DFT results

TaP4 (P4/mmm) by MACE-MPA-0 (machine-learned potential) → heat of formation -0.29 eV atom⁻¹
alpha-cristobalite GeO2 (P41212) by DFT (PBEsol) → heat of formation -1.70 eV atom⁻¹ [observed: GeO2 (phase not stated): formation enthalpy -580 kJ/mol, or -2.004 eV/atom (298 K)]